Simulation summary

Task: estimate the r2SCAN+rVV10 with HSE06 band edges result for I4/mmm SrO₂ (001) on a Pm-3m SrTiO₃ (100) substrate.
Answer: valence offset (film less substrate) 0.702 eV and conduction offset (film less substrate) 2.07 eV

Task: estimate the r2SCAN+rVV10 result for Cmcm NaAlF₄ (010) covered by I4₁/amd TiO₂ (101).
Answer: work of separation 0.425 J/m², shortest distance across 2.36 Å and interface dipole 0.146 eV

Task: estimate the r2SCAN+rVV10 result for AlWGe (P3₂12, trigonal).
Answer: work of adhesion to Al(111) by r2SCAN+rVV10 3.12 J/m², energy of the interface with Al(111) by r2SCAN+rVV10 0.28 J/m² and wetting ratio with Al(111) by r2SCAN+rVV10 1.425

Q: What does r2SCAN+rVV10 give for Fd-3m ZnAl₂O₄ (100) covered by P4/nmm CaHBr (001)?
A: The shortest distance across is 2.25 Å and the interface dipole is -0.657 eV.